Calculated properties

compound	symmetry	system	method	remark	result
D019 Ti3In	P63/mmc	Bi substituting for Ti, 1 in 18	DFT (LDA)	doubtful: it includes the strain energy of another functional's geometry	substitution energy 0.74 eV
Ag2HgI4(1 0 1) surface	No. 121	17.0 Å slab	GAM	doubtful: it includes the strain energy of another functional's geometry	surface energy 0.09 J/m²
Au5Ta(1 1 0) surface	No. 12	5.6 Å slab	PET-OMAD-S (machine-learned potential)	-	surface energy 1.45 J/m²
FeGaU	No. 189	-	DFT-PBEsol	-	density of states within about 0.4 eV of the Fermi level 1.694 states/eV per atom; spin polarisation near the Fermi level 17.49 %; largest spin moment on one atom 0.524 μB
MgCd2SeTe2	C2	-	DFT (LDA)	-	calculated widest gap near the Fermi level 0.377 eV; calculated gap between filled and empty levels 0.377 eV
Hf2TiSnS8	C2/m	sheet, 2 layers	HISS	-	ionization potential 7.42 eV
Cu2RhSe4	No. 10	Br(Se) center (next to 2 Cu and 2 Rh), 1/16 substitution	DFT-r2SCAN	-	substitution energy -0.28 eV
YLuS3	Cmcm	-	DFT-PBEsol	-	transverse speed of sound in a polycrystal 1.867 km/s; elastic Debye temperature 227.2 K